First-principles data

r²SCAN+rVV10 predicts that Sn2Nb2O7 in Cc, No. 9 has a mass per unit volume of 5.80 g/cm³ and a cohesive energy E_c of 6.01 eV atom⁻¹.